## fluorinated α-Al<sub>2</sub>O<sub>3</sub>(0001) (15.3 bridging F nm⁻²) after exchange of 1.5 O nm⁻² for 2 F apiece, reaction O(surface) + F2(g) → 2 F(surface) + 1/2 O2(g), 1.37 nm² cell
HSE06//r2SCAN+rVV10 results
remark: not checked against measurements; a rebuilt layer, which a real surface needn't reach
mean reaction energy (from zero up to this coverage): -3.27 eV